With MACE-MPA-0 (machine-learned potential), we obtain for titanium niobium nitride (TiNbN$_{2}$) [P-6m2] a modulus of rigidity (Hill average) of 139.4 GPa, a Hill-averaged Young's modulus of 366.1 GPa, a C11 of 590.6 GPa, a C12 of 193.8 GPa, a C13 of 167.9 GPa and a C33 of 693.7 GPa.